Q: What does vdW-DF2 give for CrMoW$_2$N$_4$ (P$\bar{6}$2m, No. 189)?
A: The total magnetic moment per atom is 0.01 Bohr magnetons per atom.

Task: estimate the r2SCAN+D3(BJ)-ATM result for substitutional selenium on the copper site in rhombohedral beta-CuCNS (1 in 16).
Answer: ΔE$_{sub}$ 2.50 eV

Task: estimate the r2SCAN+SOC result for ZnAg$_2$CaF$_8$ (C2/m, No. 12).
Answer: electronic density of states near the Fermi level (within about 0.4 eV) 0.409 states/eV per atom

Q: What does GGA-PBEsol give for substitutional zinc on the palladium site in Ni$_6$PdPt$_2$ (P4$_2$/mnm, No. 136) (1 in 4)?
A: The electronic density of states near the Fermi level (within about 0.4 eV) is 1.429 states/eV per atom, the spin polarization around the Fermi energy is -53.79 % and the largest on-site spin moment is 0.738 μ_B.

Task: estimate the r²SCAN result for InPd$_3$ (Pm$\bar{3}$m, No. 221).
Answer: electronic density of states near the Fermi level (within about 0.4 eV) 0.713 states/eV per atom

Q: What does WC give for Al$_3$AgCuSc (P6$_3$/mmc, No. 194) (remark: doubtful: it includes the strain energy of another functional's geometry)?
A: The ΔE$_f$ is -0.28 eV/atom.

Task: estimate the r²SCAN result for substitutional hafnium on the scandium site (10-fold site) in Pd$_2$Sc$_3$ (R$\bar{3}$, No. 148) (1 in 18).
Answer: lattice parameter a 8.232 angstrom, length of lattice vector c 15.34 angstrom, ⟨d⟩ from the doped site to its 10 NNs 3.003 angstrom and relative change in volume per atom -0.062 %

Task: estimate the r²SCAN result for the Ti$_6$O(010) surface (Cmmm, No. 65) (8.1 Å film).
Answer: ⟨d$_{NN}$⟩ 2.174 angstrom, slab thickness d between the centres of the outermost atoms 6.734 angstrom and shortest interatomic contact 2.003 angstrom